Calculated properties

[r2SCAN ΔSCF on r2SCAN+rVV10 geometries] adsorbate-free Co(0001), surface Co atom (bonded to 9 Co, and to Si and Cl of the adsorbate; 0.2 Å above the adsorbate-free surface's top heavy atom; one of 3 alike) beside reacted Si2Cl6 (split into Cl3Si2 (on Co) and 3 × Cl (on Co)), at a coverage of 1.19/nm² (remark: its lab check passed, but had no case like this; other products may be lower; about the mean of a spin-split line): Co 2p3/2 binding energy shift relative to the substrate peak = -0.16 eV, initial-state part of BE(Co 2p3/2) − BE(substrate Co 2p3/2) = -0.20 eV, final-state (screening) contribution to the Co 2p3/2 binding energy shift from the substrate line = 0.04 eV